Simulation summary

Formula  System  Method  Remark  Difference in gas-referenced transition-state energy between the covered and clean surfaces (covered − clean) [eV]
the reaction CH3CHCH2* → CH2CHCH2* + H* on Ir(211) precovered with 7.3 CO per nm²  1.09 nm² cell  rev-vdW-DF2  this method missed its lab check on clean surfaces' barriers; the layer has a lower arrangement that the search missed; the barrier may be too high, as the path starts above the reactants' lowest state; the layer rearranges into a higher form than its reference, and a lower one may exist  0.79
HCOOH* dissociation to HCOO* and H* on the Ru(10$\bar{1}$5) surface at a Cp precoverage of 1.8 nm⁻²  simulation cell of 1.69 nm² in the surface plane  RPBE//rev-vdW-DF2  the clean surface's cell may differ in width  0.05
the reaction Ni(CH2CHCH2)(Cp)* → Ni(CH2CHCH2)* + (Cp)* on Si-terminated NiSi2(111) precovered with 15.6 Ni per nm²  1.15 nm² cell  r2SCAN+rVV10//rev-vdW-DF2  the same calculation in rev-vdW-DF2 missed its lab check on clean surfaces' barriers; close to its periodic image, so may depend on the cell's size; it binds differently on the clean surface; the clean surface's value is doubtful  -1.22
RhF$_{6}$* → RhF$_{5}$* + F* on Rh(111) precovered with 9.9 F/nm²  simulation cell of 1.01 nm² in the surface plane  rev-vdW-DF2  this method missed its lab check on clean surfaces' barriers; it binds differently on the clean surface  2.54
the reaction N2* → 2 N* on Si-terminated NbSi2(10-12) precovered with 15.6 Si per nm²  1.53 nm² cell  RPBE//rev-vdW-DF2  the layer has a lower arrangement that the search missed; the barrier may be far too high, as the path may not begin at the reactant's lowest pose; the layer is metastable; it binds differently on the clean surface  0.48
the reaction HCOOH* → HCOO* + H* on Mo(110) precovered with 2.3 (EtCp) per nm²  1.75 nm² cell  rev-vdW-DF2  this method missed its lab check on clean surfaces' barriers; the clean surface's cell may differ in width  0.01
SiHCl$_{3}$* → SiHCl$_{2}$* + Cl* on Ru/Si-terminated CsCl-type RuSi(110) with 14.4 Si/nm² preadsorbed  simulation cell of 0.97 nm² in the surface plane  optB88-vdW//rev-vdW-DF2  the same calculation in rev-vdW-DF2 missed its lab check on clean surfaces' barriers; the surface itself rearranges; it binds differently on the clean surface; the clean surface's value is doubtful  -0.03
the reaction Cu(dmap)2* → Cu(dmap)* + dmap* on Al-terminated θ-CuAl2(001) precovered with 10.9 O per nm²  1.83 nm² cell, dmap: 1-dimethylamino-2-propoxide  r2SCAN+rVV10//rev-vdW-DF2  the same calculation in rev-vdW-DF2 missed its lab check on clean surfaces' barriers; the layer has a lower arrangement that the search missed; the surface itself rearranges; the layer rearranges into a higher form than its reference, and a lower one may exist; the clean surface was searched harder than the layer; it binds differently on the clean surface; the clean surface's cell may differ in width; the clean surface's value is doubtful  1.48
reaction Al(C2H5)* → Al* + C2H5* on Al-terminated Al3Ti(110) precovered with 10.7 C per nm²  simulation cell of 1.4 nm² in the surface plane  r2SCAN+rVV10//rev-vdW-DF2  the same calculation in rev-vdW-DF2 missed its lab check on clean surfaces' barriers; the layer has a lower arrangement that the search missed; the surface itself rearranges; may include a further rebuilding of the surface  -1.49
surface reaction SiHCl$_{3}$* → SiHCl$_{2}$* + Cl* over Si-terminated Mo$_{3}$Si(110) with a preadsorbed Cl density of 8.9 per nm²  simulation cell of 1.35 nm² in the surface plane  rev-vdW-DF2  this method missed its lab check on clean surfaces' barriers; the saddle has no imaginary mode on a rigid slab; the surface itself rearranges; the layer rearranges into a higher form than its reference, and a lower one may exist; DFT didn't follow the whole path; the saddle is mainly another motion than the bond's breaking; it binds differently on the clean surface; the clean surface's value is doubtful  3.37
elementary step Si$_{2}$H$_{6}$* → SiH$_{3}$SiH$_{2}$* + H* on NiSi(111) (Ni/Si termination, Cl precoverage 6.9 nm⁻²)  simulation cell of 1.16 nm² in the surface plane  rev-vdW-DF2  this method missed its lab check on clean surfaces' barriers; the surface itself rearranges; it binds differently on the clean surface; the clean surface's value is doubtful  0.22
SiH$_{2}$I$_{2}$* scission to SiHI$_{2}$* + H* on Si-terminated RhSi (011) (MnP structure type, axis convention b < a < c) precovered by 10.1 F nm⁻²  simulation cell of 1.58 nm² in the surface plane  RPBE//rev-vdW-DF2  the layer has a lower arrangement that the search missed; the barrier may be too high, as the path starts above the reactants' lowest state; the surface itself rearranges; counts from the reactant's rearranged layer; the top may be too high, as its layer is in a higher form than the reactant's; may include a further rebuilding of the surface; the clean surface's value is doubtful  2.18
SiH$_{4}$* dissociation to SiH$_{3}$* + H* over Si-precovered, Si-terminated TaSi$_{2}$(10$\bar{1}$2) (11.8 adatoms/nm²)  simulation cell of 1.53 nm² in the surface plane  rev-vdW-DF2  this method missed its lab check on clean surfaces' barriers; it binds differently on the clean surface  0.99
reaction Ni(CH2CHCH2)(Cp)* → Ni(CH2CCH2)(Cp)* + H* on Ni-terminated δ-Ni2Si(100) (axes b < a < c) precovered with 7.6 H per nm²  simulation cell of 1.05 nm² in the surface plane  optB88-vdW//rev-vdW-DF2  the same calculation in rev-vdW-DF2 missed its lab check on clean surfaces' barriers; the surface itself rearranges; the layer rearranges into a higher form than its reference, and a lower one may exist; only an estimate, as no saddle converged; it binds differently on the clean surface  0.66
H transfer to the surface (SiH$_{3}$N(CH$_{3}$)$_{2}$* → SiH$_{2}$N(CH$_{3}$)$_{2}$* + H*) on the Si-terminated CoSi$_{2}$(111) slab with a preadsorbed Cl layer of 9.0 atoms nm⁻²  simulation cell of 1.12 nm² in the surface plane  r2SCAN+rVV10//rev-vdW-DF2  the same calculation in rev-vdW-DF2 missed its lab check on clean surfaces' barriers; the surface itself rearranges; the layer rearranges into a higher form than its reference, and a lower one may exist; may include a further rebuilding of the surface; the clean surface was searched harder than the layer; it binds differently on the clean surface; the clean surface's value is doubtful  1.96
reaction Al(C2H5)3* → Al(C2H5)2* + C2H5* on Al-terminated RuAl(100) precovered with 2.5 acac per nm²  1.61 nm² cell, acac: acetylacetonate  r2SCAN+rVV10//rev-vdW-DF2  the same calculation in rev-vdW-DF2 missed its lab check on clean surfaces' barriers; the clean surface's cell may differ in width  0.78